When Mg₃ZnO₄ [R-3m] (-3% biaxial strain in the (0001) plane, other dimensions held) is calculated with rigid-ion Morse (force field), the energy relative to the unstrained cell is 24.21 meV/atom and the mean in-plane stress, positive in tension is -14.79 GPa.
We ran PET-OMat-S+D3(BJ) (machine-learned potential) on BiSb₃Te₆ [R3m] (+1.5% biaxial strain in the (0001) plane, other dimensions held) and found that its energy relative to the unstrained cell is 3.468 meV/atom and its mean in-plane stress, positive in tension is 1.133 GPa.
When RhCu [P-6m2] (+2% biaxial strain in the (0001) plane, other dimensions held) is calculated with CHGNet 0.3.0 (machine-learned potential), the energy relative to the unstrained cell is 13.93 meV/atom and the mean in-plane stress, positive in tension is 7.966 GPa.
We ran DFT-PBE on Cd2WMoO8 [P2] (+1.2% uniaxial strain along [001]) and found that its energy relative to the unstrained cell is 0.815 meV/atom and its uniaxial stress, positive in tension is 1.631 GPa.
We ran PBEsol+U on barium zinc oxysulfide [Cmcm] (-2% uniaxial strain along [100]) and found that its energy relative to the unstrained cell is 2.575 meV/atom and its uniaxial stress, positive in tension is -2.187 GPa.
When Hf2ZrNbO8 [Pmm2] (-1.2% biaxial strain in the (010) plane) is calculated with DFT (LDA), the energy relative to the unstrained cell is 3.723 meV/atom and the mean in-plane stress, positive in tension is -4.642 GPa.
When Sn₂S₃Se [Imm2] (-0.75% biaxial strain in the (001) plane) is calculated with PBE+D3(BJ), the energy relative to the unstrained cell is 0.607 meV/atom and the mean in-plane stress, positive in tension is -0.536 GPa.
We ran PET-OMat-S (machine-learned potential) on TiSi₂O₆ [C222] (-2.4% uniaxial strain along [010]) and found that its energy relative to the unstrained cell is 2.294 meV/atom and its uniaxial stress, positive in tension is -1.858 GPa.